With rev-vdW-DF2, we obtain for HCO_ad → CO_ad + H_ad on δ-Ni2Si (100) (Ni-terminated, axes b < a < c) (remark: this method missed its lab check) an activation energy from the adsorbed reactant of 0.89 eV.
With rev-vdW-DF2 on r2SCAN+rVV10 geometries, we obtain for the reaction Si-O + H2O → Si-OH + H-O of one molecule with one Si-O bond in amorphous SiO2 of ordinary density, built by bond switching (at one 1.62 Å bond picked as typical, with the attacked Si bonded to 4 O, and the leaving O to 2 Si at an angle of 157° to the bond) (remark: the same calculation in r2SCAN+rVV10 missed its lab check on reaction energies; the glass is a bond-switching model) an energy of reaction from the separated gas molecule and glass, negative when energetically favored of 0.49 eV.